Calculated properties

With harmonic transition-state theory on optB88-vdW//rev-vdW-DF2, we obtain for the H-transfer step from adsorbed CHOH to the Ir(100) surface, CHOH* → HCO* + H* (remark: the same calculation in rev-vdW-DF2 missed its lab check on barriers) a log₁₀ of the forward rate constant k_f (s⁻¹) at 200 °C of 10.0, a log₁₀ of the forward rate constant k_f (s⁻¹) at 300 °C of 10.6, a log₁₀ of the forward rate constant k_f (s⁻¹) at 400 °C of 11.1 and a log10 k_b (s⁻¹ per site, unit coverages) at 300 °C of 5.6.